Calculated properties

formula  space group  case  method  result
Cd4S3Te  Cm  (010) surface, 8.5 Å film  vdW-DF3-opt1  conduction band minimum below the vacuum level 4.39 eV
monoclinic TaNb6C3N4  Cm  -  r2SCAN+SOC  electronic DOS in a window of about ±0.4 eV centered on the Fermi energy 0.459 states/eV per atom
tetragonal LaCoGa6  P4/mmm  substitutional aluminum impurity at the gallium site (next to 2 Co and 3 Ga), substitution level 1/24  HSE06  electronic DOS in a window of about ±0.4 eV centered on the Fermi energy 0.269 states/eV per atom
orthorhombic GaNbO4(0 1 0) surface  Pnc2  film 4.7 angstroms in thickness  HSE06  calculated smallest direct gap 5.187 eV